Task: estimate the RPA@r2SCAN result for SnInBaH in P3m1, no. 156.
Answer: formation energy per atom -0.53 eV/atom

Task: estimate the DFT (PBEsol) result for Mn4BC in Pbcm, no. 57 (2 + 2 superlattice).
Answer: formation energy per atom -0.22 eV/atom

Q: What does RPA@r2SCAN give for RuB2 in Pmmn?
A: The formation energy per atom is -0.26 eV/atom.

Q: What does SG4 give for MoV2HfN2 in Imm2, no. 44 (remark: doubtful: it includes the strain energy of another functional's geometry)?
A: The formation energy per atom is -0.83 eV/atom.

Task: estimate the HSE06 hybrid DFT result for GaAlFe2Mn4 in Pmmm, no. 47 (1 + 1 superlattice) (remark: doubtful: it includes the strain energy of another functional's geometry).
Answer: formation energy per atom 0.29 eV/atom

Task: estimate the DFT (PBEsol) result for RuWTa2Hf2 in P4/mmm, no. 123 (1 + 1 superlattice).
Answer: formation energy per atom -0.26 eV/atom

Q: What does PET-OMat-S (machine-learned potential) give for CuPd2La2 in Cmmm, no. 65?
A: The formation energy per atom is -0.60 eV/atom.

Task: estimate the HSE06 hybrid DFT result for RhLaBN in P4/nmm, no. 129 (remark: doubtful: it includes the strain energy of another functional's geometry).
Answer: formation energy per atom -1.28 eV/atom

Task: estimate the HSE06 hybrid DFT result for BiAl2Rb2AsH2 in Pc, no. 7 (2 + 2 superlattice).
Answer: formation energy per atom -0.42 eV/atom

Q: What does HSE06 hybrid DFT give for Cd2Sn2SeSTe2 in Pm, no. 6 (remark: doubtful: it includes the strain energy of another functional's geometry)?
A: The formation energy per atom is -0.39 eV/atom.

Q: What does MACE-MPA-0 (machine-learned potential) give for Cr2CoB2 in Immm?
A: The formation energy per atom is -0.39 eV/atom.

Q: What does PET-OMat-S+D3(BJ) (machine-learned potential) give for Ga2SeS in P63mc?
A: The formation energy per atom is -0.63 eV/atom.